Calculated properties

- Sr2ZnCoO4 (Pmc21): r2SCAN+U volume 14.7 Å3/atom
- NbVO4F2 (P21): r2SCAN+rVV10 net spin moment 0.00 μB per atom
- Fe2OCl4 (Cmc21): r2SCAN+U+rVV10 largest site-resolved magnetic moment 3.57 μ_B, spontaneous magnetization 0.00 T, min(E_non-FM) − EFM -201 meV per magnetic atom
- K2O (Fd-3m): DD-RSH-CAM theoretical DD-RSH-CAM direct–fundamental gap difference Eg,dir − Eg 0.00 eV
- Rb4Ti2NH2OF15 (P1): DFT-r2SCAN G 9 GPa, Young's modulus of elasticity 22 GPa
- chalcopyrite MgSnP2: r2SCAN+rVV10 net spin moment 0.00 μB per atom
- BiCu(CO3)2 (P212121): r2SCAN+rVV10 ΔHf -1.26 eV/atom
- CoGe (P21/c), (100)-oriented surface: DFT-r2SCAN WF 4.98 eV